{"compound": "triclinic HfTi3O8", "space_group": "P-1", "system": "N at the O position, 2i site at (0.04, 0.04, 0.38)", "method": "r2SCAN with HSE06 band edges", "remark": "further charges may be stable", "no-phonon line energy for electron trapping by the defect in charge state 0 [eV]": 2.92, "E_rel (e⁻ capture at q = 0) [eV]": 1.03, "average phonon energy for electron capture in charge state 0 [meV]": 60, "lower-bound Huang-Rhys factor for capture of an electron by the defect with charge 0": 17.2, "configuration-coordinate crossing-point barrier for electron capture by the 0 charge state [eV]": 0.88, "peak photon energy emitted if electron capture by the 0 charge state is radiative [eV]": 1.90}